First-principles data

We ran r²SCAN on ordered Sn₀.₀₂₅Ge₀.₆₂₅Si₀.₃₅ (space group P4̄) and found that its computed smallest direct gap is 0.65 eV. We ran an estimate of Ce³⁺'s light (r2SCAN+U ΔSCF and a learned potential's force constants, scaled to measurement) on Al₂CaO₆Si (space group P2₁/c) and found that its estimated Ce³⁺ 5d→4f emission energy is 3.25 eV. We ran RPA, on RPBE's structures on the (10-11) surface of ScPtP (space group P-62m) (sites: 1) and found that its E_ads(H) from the RPA is -0.80 eV. We ran r²SCAN on the BGe₃Nb₅ (112̄0) surface (space group P6₃/mcm) and found that its surface formation energy is 2.11 J m-2.